Computed values

Q: What does HSE06 hybrid DFT give for RbK3Mn2F12 (P-4m2)?
A: The computed band-gap energy is 5.79 eV.

Task: estimate the HSE06 hybrid DFT result for RbTiSeS$_{2}$ (P$\bar{1}$).
Answer: computed band-gap energy 1.55 eV

Q: What does r2SCAN meta-GGA give for Cr4USe8 (R-3m)?
A: The computed band-gap energy is 0.00 eV.

Q: What does HSE06 hybrid DFT give for Sr$_{3}$YCrO$_{6}$ (R$\bar{3}$c)?
A: The computed band-gap energy is 4.67 eV.

Task: estimate the HSE06 hybrid DFT result for Sn4Sb2TeSe (Fmm2).
Answer: computed band-gap energy 0.00 eV

Task: estimate the r2SCAN meta-GGA result for Ni2Pt3Ag (P4/mmm).
Answer: computed band-gap energy 0.00 eV

Q: What does HSE06 hybrid DFT give for mullite-type Bi$_{2}$Al$_{4}$O$_{9}$?
A: The computed band-gap energy is 4.09 eV.

Q: What does HSE06 hybrid DFT give for Cu3AsSeS3 (Cm)?
A: The computed band-gap energy is 0.40 eV.